First-principles data

α-quartz SiO2(0001) with 9.7 F per nm², recoil ejection of SiF2 from the surface, recoil: 17.83 eV to whole SiF₂, direction: outward normal, Si-O bonds to surface: 2, depth of group's Si below highest atom: 1.29 Å, cell: 1.44 nm², temperature: 0 K, one trajectory / r2SCAN molecular dynamics (remark: may be off, as the trajectory didn't conserve energy well) / maximum magnitude of the restoring force acting on the outgoing SiF₂ 9.44 eV/Å / outward z-displacement of SiF₂ at the point of maximum force 1.14 Å / SiF₂O exit angle relative to the normal as it clears the surface 45 degrees / lateral center-of-mass kinetic energy of SiF₂O upon detachment from the surface 0.33 eV / kinetic part of the SiF₂O rovibrational energy at escape 0.96 eV / E_kin of the slab at the instant the ejected SiF₂O clears the surface 5.27 eV